trigonal ZnBi₂O₆ (P3̄1m), (101̄0) surface plane, slab thickness = 9.5 Å by HSE06 -> E_vac − E_CBM 6.2 eV
rhombohedral Sc₂SeS (R3m), (112̄0) surface plane, slab thickness = 5.5 Å by r²SCAN -> N(E) within ~0.2 eV of EF 0.626 states/eV per atom
rhombohedral TaVCrC₂ (R3m), (112̄0) surface plane, slab thickness = 8.9 Å by WC -> N(E) within ~0.2 eV of EF 0.700 states/eV per atom, spin polarization near the Fermi level -3.42 %, largest local magnetic moment (spin contribution) 1.585 μ_B
Al4AsSb3 (P3m1), (11-20) surface, 8.5 Å film by HSE06 -> theoretical Eg 1.9 eV
trigonal FeCo₂ (P3̄m1), (101̄0) surface plane, slab thickness = 10.2 Å by GGA-PBEsol -> mean NN distance 2.329 Å, z_max − z_min of the slab's atomic positions 8.931 Å, separation of the closest pair of atoms 2.230 Å
H6AsNO4 (I-42d), Sn substituting for As, 1 in 4 by r²SCAN (remark: doubtful: the cell's symmetry or starting geometry may have kept it from a lower structure) -> substitution energy E_sub 2.1 eV
trigonal Pd₂Ag₇ (P3̄1m) by PET-OMat-S (machine-learned potential) -> bulk modulus B0 101 GPa
monoclinic Mg₄CuAu₂Ge (C2/m) by GGA-PBEsol -> N(E) within ~0.4 eV of EF 0.285 states/eV per atom, formation energy referenced to the R3̄m phases of Mg₄Au₃Ge and Mg₄Cu₃Ge -4.410 meV/atom